AlPt2ScCa (space group I-4m2), (100)-oriented surface, 12.5 Å film; r²SCAN+SOC; work function 3.43 eV
PtLaGe2 (space group Cmcm); SG4; density of states within about 0.2 eV of the Fermi level 0.376 states/eV per atom
CrAg2O2, (10-10)-oriented slab, about 10 Å thick, with Cu for the outermost Ag; HSE; theoretical band gap 0.00 eV
BaNiAuP (space group P4/nmm); PET-OMat-S (machine-learned potential); elastic constant C44 15.82 GPa; Poisson's ratio (Hill average) 0.326; longitudinal speed of sound in a polycrystal 3.477 km/s; transverse speed of sound in a polycrystal 1.767 km/s; elastic Debye temperature 209.8 K
In8Te3Se2S3 (space group Cm), neutral antisite In on the Te sublattice (site 1 of 3), 48-atom cell, from the pure elements; r²SCAN; defect formation energy 0.36 eV
MgHg2S3 (space group Cmc21), (100) surface, 18.4 Å film; r²SCAN; surface energy 0.23 J/m2
Rh4Ge3Si (space group Pm), substitutional Pb impurity at the Ge site (site 3 of 3), 1 in 12; GGA-PBEsol; density of states within about 0.4 eV of the Fermi level 0.435 states/eV per atom
Zr4Sb2AsP (space group P-3m1); HSE; theoretical band gap 0.00 eV
Sc5AsSe4 (space group Immm); r²SCAN+D3(BJ)-ATM+SOC; density of states within about 0.4 eV of the Fermi level 0.552 states/eV per atom
TlNa4I5 (space group Immm), (100)-oriented surface, 9.1 Å film; WC; ionization energy 4.94 eV
Sc3LaAs4Te4 (space group Pm); HSE; theoretical band gap 0.36 eV
Y4SbAsSe2 (space group P2/m), neutral Y-site vacancy (next to 2 As, 1 Sb and 3 Se), 32-atom cell; HSE12; density of states within about 0.4 eV of the Fermi level 0.239 states/eV per atom